optB88-vdW gives indium incorporated on the tin sublattice in monoclinic SnGe11 [Cm] (1 in 4) an average DOS within approximately ±0.4 eV of the Fermi level of 0.106 states/eV per atom.

DFT-PBEsol gives monoclinic Fe5O8 [C2/m] an average DOS within approximately ±0.4 eV of the Fermi level of 0.652 states/eV per atom, a spin polarization near EF of -71.46 %, an isotropic shear modulus μ (Hill approximation) of 63.72 GPa, a polycrystalline Young's modulus (Hill) of 172.4 GPa, a largest atomic spin magnetic moment of 3.547 μ_B and a VRH Poisson's ratio of 0.353.

DFT-PBEsol predicts that nitrogen incorporated on the carbon sublattice in rhombohedral Ni3InC [R-3m] (1 in 7) has an average DOS within approximately ±0.4 eV of the Fermi level of 0.503 states/eV per atom.

DFT (LDA) gives cadmium incorporated on the silver sublattice (site 3 of 3) in rhombohedral AgCu [R-3m] (20% Cd) an average DOS within approximately ±0.4 eV of the Fermi level of 0.285 states/eV per atom.

DFT (r2SCAN) gives orthorhombic Zr6C2O [Pnnm] an average DOS within approximately ±0.4 eV of the Fermi level of 0.694 states/eV per atom.

DFT-PBEsol gives phosphorus incorporated on the arsenic sublattice in tetragonal CaNi2SiAs [I4mm] (1 in 5) an average DOS within approximately ±0.4 eV of the Fermi level of 0.608 states/eV per atom.

HSE03 predicts that cubic Nb6PtAl [Pm-3] has an average DOS within approximately ±0.4 eV of the Fermi level of 1.054 states/eV per atom.

DFT (r2SCAN) predicts that Lu substituting for Y in Y2Co3ZnGe4 [C222] (1 in 6) has an average DOS within approximately ±0.4 eV of the Fermi level of 0.566 states/eV per atom, a spin polarization near EF of -11.04 % and a largest atomic spin magnetic moment of 1.604 μ_B.

AM05 predicts that CsCl-type ruthenium monosilicide [Pm-3m] has an average DOS within approximately ±0.4 eV of the Fermi level of 0.150 states/eV per atom.

DFT (LDA) gives hexagonal ScCo2C [P6222] an average DOS within approximately ±0.4 eV of the Fermi level of 0.888 states/eV per atom.

SG4 predicts that ScNbCo4 [F-43m] has an average DOS within approximately ±0.4 eV of the Fermi level of 1.280 states/eV per atom.

DFT (r2SCAN) predicts that tetragonal Mg5Ta4 [I4/mmm] has an average DOS within approximately ±0.4 eV of the Fermi level of 0.529 states/eV per atom, an isotropic shear modulus μ (Hill approximation) of 53.72 GPa, a polycrystalline Young's modulus (Hill) of 132.4 GPa, a C11 of 112.7 GPa, a C12 of 62.06 GPa and a C13 of 64.13 GPa.

r2SCAN+SOC gives hafnium incorporated on the calcium sublattice in cubic CaPtPdIn [F-43m] (1 in 8) an average DOS within approximately ±0.4 eV of the Fermi level of 0.444 states/eV per atom.

WC gives molybdenum incorporated on the tin sublattice in fluorite-type PtSn2 [Fm-3m] (1 in 16) an average DOS within approximately ±0.4 eV of the Fermi level of 0.430 states/eV per atom, a spin polarization near EF of 7.10 %, a net magnetic moment of the simulation cell (spin only) of 1.303 μ_B and a largest atomic spin magnetic moment of 1.082 μ_B.

DFT (r2SCAN) gives hexagonal CoPt5 [P-62m] an average DOS within approximately ±0.4 eV of the Fermi level of 1.121 states/eV per atom, a spin polarization near EF of -40.48 % and a largest atomic spin magnetic moment of 2.377 μ_B.

PBEsol+SOC predicts that tetragonal KPrTe4 [P4/nbm] has an average DOS within approximately ±0.4 eV of the Fermi level of 1.096 states/eV per atom, a largest atomic spin magnetic moment of 1.903 μ_B and a largest single-atom μ_orb (magnitude) of 1.692 μ_B.

DFT (r2SCAN) predicts that lead incorporated on the magnesium sublattice in triclinic Ba5Mg4Au4 [P-1] (1 in 8) has an average DOS within approximately ±0.4 eV of the Fermi level of 0.628 states/eV per atom.

OFR2 predicts that a neutral vacancy on the indium sublattice in orthorhombic Zr3InN [Cmcm] (30-atom cell) has an average DOS within approximately ±0.4 eV of the Fermi level of 0.634 states/eV per atom.

r2SCAN+D3(BJ)-ATM predicts that tetragonal Ba3Mg2Zn [P4/mmm] has an average DOS within approximately ±0.4 eV of the Fermi level of 0.873 states/eV per atom.

r2SCAN+rVV10+SOC gives Pd7ZnAs2Te2 [I4/mmm] an average DOS within approximately ±0.4 eV of the Fermi level of 0.393 states/eV per atom.

vdW-DF-cx gives monoclinic VSn2TaSe8 [P2/m] an average DOS within approximately ±0.4 eV of the Fermi level of 0.514 states/eV per atom, a spin polarization near EF of 38.74 % and a largest atomic spin magnetic moment of 1.252 μ_B.

OFR2 predicts that rhombohedral Au3Sb2 [R-3m] has an average DOS within approximately ±0.4 eV of the Fermi level of 0.447 states/eV per atom.

DFT-PBEsol gives Ba2Sb2AsP3 [P1] an average DOS within approximately ±0.4 eV of the Fermi level of 0.159 states/eV per atom and an alloy formation enthalpy from the C2/m parent compounds BaSbAs2 and BaSbP2 of 6.452 meV atom⁻¹.

vdW-DF-cx predicts that tetragonal Y2RuNi3Ga4 [P-4m2] has an average DOS within approximately ±0.4 eV of the Fermi level of 0.594 states/eV per atom.

DFT (r2SCAN) predicts that tetragonal Ti4AgIn3 [I4/mmm] has an average DOS within approximately ±0.4 eV of the Fermi level of 0.955 states/eV per atom.

DFT (r2SCAN) predicts that silicon incorporated on the aluminum sublattice (next to 2 Al and 10 Ni) in orthorhombic Ni13Al3 [Amm2] (1 in 6) has an average DOS within approximately ±0.4 eV of the Fermi level of 1.016 states/eV per atom, a spin polarization near EF of -52.99 %, a net magnetic moment of the simulation cell (spin only) of 11.44 μ_B and a largest atomic spin magnetic moment of 0.530 μ_B.

TM predicts that monoclinic Fe2PdPtTe8 [C2/m] has an average DOS within approximately ±0.4 eV of the Fermi level of 0.643 states/eV per atom, a spin polarization near EF of -32.98 % and a largest atomic spin magnetic moment of 0.764 μ_B.

HSE12s predicts that bismuth incorporated on the tin sublattice (next to 6 S) in trigonal ZrSnS2Te2 [P3m1] (1 in 8) has an average DOS within approximately ±0.4 eV of the Fermi level of 0.198 states/eV per atom.

DFT (r2SCAN) predicts that As substituting for Se (next to 3 Cu and 1 Ge) in orthorhombic Cu2GeSe3 [Imm2] (1 in 15) has an average DOS within approximately ±0.4 eV of the Fermi level of 0.228 states/eV per atom.

DFT (r2SCAN) gives strontium incorporated on the barium sublattice in cubic BaAu4Bi [F-43m] (12.5% Sr) an average DOS within approximately ±0.4 eV of the Fermi level of 0.289 states/eV per atom.

r2SCAN+SOC gives cadmium incorporated on the antimony sublattice (4-fold site) in orthorhombic La2Pd4AuSb3 [C222] (1 in 9) an average DOS within approximately ±0.4 eV of the Fermi level of 0.479 states/eV per atom.

DFT-PBEsol predicts that a neutral vacancy on the iridium sublattice in cubic VIrCoGa [F-43m] (32-atom cell) has an average DOS within approximately ±0.4 eV of the Fermi level of 0.777 states/eV per atom, a spin polarization near EF of 61.03 %, a net magnetic moment of the simulation cell (spin only) of 12.96 μ_B and a largest atomic spin magnetic moment of 1.241 μ_B.